Within r2SCAN+D3(BJ)-ATM+SOC, Rh4Ir5(001) (space group Immm) (5.7 Å film) (remark: doubtful: it includes the strain energy of another functional's geometry) is found to have a surface energy of 3.3 J/m^2.